First-principles data

TiFe₃CoAu in R3m; TM (remark: doubtful: it includes the strain energy of another functional's geometry); ΔE_mix vs. F4̄3m TiCo₄Au and F4̄3m TiFe₄Au: -22.61 meV/atom
TiFe₂Co₂Au in Imm2; DFT (PBEsol) (remark: doubtful); ΔE_mix vs. F4̄3m TiCo₄Au and F4̄3m TiFe₄Au: -30.43 meV/atom; Hill-averaged Poisson ratio: 0.282; vL (polycrystal): 5.540 km/s; shear sound speed (polycrystalline): 3.052 km/s; elastic-constant Debye temperature TD: 438.3 K